According to r²SCAN+rVV10, the (201) surface of TlF [Pbcm] (ending in Tl over F, from the bulk band edges) has an E_vac − E_CBM of 2.8 eV.
At the r²SCAN+rVV10 level, the (10-10) face of Ba₂CaTe₃ [P-3m1] (BaTe termination above CaTe, from the bulk band edges) shows an E_vac − E_CBM of 3.2 eV.
According to r2SCAN, the (10-1) surface of Ca3Al2As4 [C2/c] (ending in Al over CaAs, from the bulk band edges) has an E_vac − E_CBM of 2.6 eV.
At the r2SCAN level, the (210) face of Sr₃NF₃ [Pm-3m] (half a plane of SrF₂ termination above Sr₂NF, from the bulk band edges) shows an E_vac − E_CBM of 0.9 eV.
According to HSE06, the (010) surface of Ba3Ti2O7 [Fmm2] (ending in BaO over TiO2, from the bulk band edges) has an E_vac − E_CBM of 0.1 eV.
According to HSE06, the (21-30) face of stillwellite-type barium borophosphate (O (out of BO₂) termination above BaPO₂ (out of Ba₂BP₂O₂), O, half a plane of O, BaP, BO (out of BO₂), O, 2 O (out of 3 O), O, BO₂, BaBPO₂ (out of Ba₂BP₂O₂), O, half a plane of O and BaP, from the bulk band edges) has an E_vac − E_CBM of 0.5 eV.
At the r2SCAN level, the (010) face of CaCTeO₅ [Pbca] (O termination above Te, from the bulk band edges) shows an E_vac − E_CBM of 2.8 eV.
At the HSE06 level, the (111) surface of FeAl2 [Fddd] (ending in Al over Al and Fe, from the bulk band edges) shows an E_vac − E_CBM of 3.9 eV.
According to HSE06, the (001) surface of MgMnGe2O6 [C2/c] (ending in 2 O over O, from the bulk band edges) has an E_vac − E_CBM of 3.9 eV.
At the HSE06 level, the (110) surface of LaY7O12 [C2/c] (ending in YO2 over O, from the bulk band edges) shows an E_vac − E_CBM of -0.2 eV.
At the HSE06 level, the (111) surface of AlCr5Se8 [F-43m] (ending in Cr over 4 Se, from the bulk band edges) shows an E_vac − E_CBM of 5.8 eV.
At the HSE06 level, the (110) face of SnP₂N₄ [Cmm2] (half a plane of Sn₂N₄ termination above 2 P, from the bulk band edges) shows an E_vac − E_CBM of 2.3 eV.
At the r2SCAN level, the (010) face of KCu₂VS₄ [Ama2] (S termination above K, from the bulk band edges) shows an E_vac − E_CBM of 3.3 eV.
According to r²SCAN+rVV10, the (011) face of BaTeS₃ [Pnma] (half a plane of Te termination above S, from the bulk band edges) has an E_vac − E_CBM of 3.4 eV.
At the r²SCAN+rVV10 level, the (001) surface of BaIn2As2 [P2/m] (ending in Ba over In, from the bulk band edges) shows an E_vac − E_CBM of 2.9 eV.
According to r2SCAN, the (120) face of ordered AgSn₀.₅Ge₀.₅S₂ [Pmn2₁] (Sn termination above AgS₂ and S, from the bulk band edges) has an E_vac − E_CBM of 3.7 eV.
At the HSE06 level, the (102) face of lanthanum copper oxysulfide [P4/nmm] (CuO termination above LaS, from the bulk band edges) shows an E_vac − E_CBM of 1.6 eV.
According to HSE06, the (111) face of SrGa₂B₂O₇ [Cmcm] (half a plane of O termination above GaB, O, half a plane of O and O, from the bulk band edges) has an E_vac − E_CBM of 2.9 eV.
At the r2SCAN level, the (010) face of diopside (calcium magnesium disilicate) [C2/c] (half a plane of O termination above Ca, from the bulk band edges) shows an E_vac − E_CBM of 1.7 eV.
According to HSE06, the (100) face of Ba₂TiS₄ [Pnma] (Ba termination above 2 S, S, Ti and BaS, from the bulk band edges) has an E_vac − E_CBM of 2.8 eV.
According to HSE06, the (100) face of ordered In₀.₂₅Al₀.₇₅P [P-43m] (In (out of InAl) termination above 2 P, from the bulk band edges) has an E_vac − E_CBM of 2.8 eV.
According to HSE06, the (110) face of AgCd₂AlS₄ [I-42m] (S termination above 2 Cd, from the bulk band edges) has an E_vac − E_CBM of 4.2 eV.
According to HSE06, the (110) face of Cu₂BeGeTe₄ [I-4] (CuGeTe₂ termination above CuBeTe₂, from the bulk band edges) has an E_vac − E_CBM of 4.5 eV.
At the HSE06 level, the (100) face of yttrium trinitrate [P2₁/c] (O termination above O and N, from the bulk band edges) shows an E_vac − E_CBM of 4.2 eV.